Computed values

We ran HSE06 on Ca4H6BrCl (C2/m) and found that its volume is 14.7 A^3/atom.

When ordered In0.875Ga0.125P0.625Sb0.375 (R3m) ((0001) plane strained biaxially by +1.5%, remaining dimensions unchanged) is calculated with PBEsol, the strain-induced change in total energy is 5.083 meV atom⁻¹ and the average in-plane normal stress (+ tensile, − compressive) is 1.883 GPa.

We ran PBEsol+SOC on Ti3MoSi4 (Pmmm) and found that its D(E) averaged from about 0.2 eV below to about 0.2 eV above EF is 0.628 states/eV per atom.

When Pu2C3-type Y2C3 (-3% uniaxial strain parallel to [110]) is calculated with PBEsol, the D(E) averaged from about 0.4 eV below to about 0.4 eV above EF is 0.321 states/eV per atom, the strain-induced change in total energy is 5.335 meV atom⁻¹ and the uniaxial stress σ (positive in tension) is -4.526 GPa.

We ran rev-vdW-DF2 on GePb8C3 (P3m1) (-1% biaxial strain in the (0001) plane) and found that its volume is 26.1 A^3/atom.

We ran HSE06 on MnZn2WO6 (P1) (120° spiral spin structure) and found that its largest local magnetic moment (spin contribution) is 4.506 Bohr magnetons and its ΔE vs. the calculation with initially parallel spins is -8.270 meV per Mn atom.

We ran HISS on CuAu3Ag2In4Sn2 (Fmm2) and found that its calculated band gap is 0.00 eV.

We ran MEAM (force field) on VCo (Pm-3m) and found that its volume is 11.3 A^3/atom.